- CaMgAsO4F (C2/c), substitutional P impurity at the O site (3-fold site), x_P = 12.5%: LDA net spin moment of the cell 1 μB, largest spin moment on one atom 0.801 μB
- SrMnF5 (C2/c), substitutional Co impurity at the Mn site, on 1 of 4 sublattice sites: PBEsol (remark: not the ground state; doubtful: the moment doesn't fit the electron count, so bands are partly filled on this k-mesh) net spin moment of the cell 15.04 μB, largest spin moment on one atom 3.205 μB
- Al2NP (R3m), neutral Al vacancy defect (4-fold site), calculated in a cell of 52 atoms: mBJ net spin moment of the cell 1 μB, largest spin moment on one atom 0.282 μB
- C-type lutetium pyrosilicate, substitutional Cd impurity at the Lu site, on 1 of 6 sublattice sites: r2SCAN+D3(BJ) net spin moment of the cell 1 μB, largest spin moment on one atom 0.172 μB